Task: estimate the DD-RSH-CAM with spin-orbit coupling result for Cs2Zr3O7 in P-1.
Answer: calculated bandgap 7.31 eV

Q: What does HSE06 give for As1 Ca3 Sb1 in #148?
A: The calculated bandgap is 1.89 eV.

Q: What does HSE06 give for As1 Ra1 S3 in #36?
A: The calculated bandgap is 2.23 eV.

Q: What does HSE06 give for Au2 O4 Zn1 in #15?
A: The calculated bandgap is 2.71 eV.